Cu3Ir (Pm-3m); DFT-PBEsol; enthalpy of mixing ΔH_mix with respect to pure Fm-3m iridium and Fm-3m copper 128.0 meV/atom; Poisson's ratio (Hill) 0.361; v_L (polycrystal) 4.822 km/s; polycrystalline transverse sound velocity 2.246 km/s; Debye temperature from elastic constants 327.9 K